| Crystal | Case | Theory | Remark | Quadrupole coupling C_Q of ¹¹⁵In [MHz] | Field-gradient asymmetry η |
|---|---|---|---|---|---|
| amorphous InGaZnO4 (a-InGaZnO4) | In atom (bonded to 6 O at 2.04 to 2.53 Å), pristine structure from quench run 8 | r2SCAN meta-GGA | such values missed their lab check, which had only other elements; a learned potential made the glass | -240 | 0.87 |
| amorphous In-Ga-Zn oxide (In:Ga:Zn = 3:1:2) | In atom (bonded to 5 O at 2.08 to 2.22 Å), defect-free, quenched sample 7 | r2SCAN meta-GGA | such values missed their lab check, which had only other elements; a learned potential made the glass | 117 | 0.66 |